Computed values

Q: What does r2SCAN ΔSCF on r2SCAN+rVV10 geometries give for a surface Ga atom (bonded to 3 O, and to C of the adsorbate; 1.0 Å below the adsorbate-free surface's top heavy atom) beside reacted AlEt3 (split into C4H10Al (on O) and C2H5 (on Ga)) on bare amorphous InGaZnO4 (coverage 0.86 per nm²) (remark: its lab check passed, but had no case like this; one small patch, and a learned potential made the glass; other products may be lower)?
A: The core-level Ga 2p3/2 binding-energy shift (relative to the substrate's own line) is 0.08 eV, the initial-state part of the Ga 2p3/2 shift (relative to the substrate's own line) is -0.05 eV and the final-state (screening) part of the Ga 2p3/2 shift (relative to the substrate's own line) is 0.13 eV.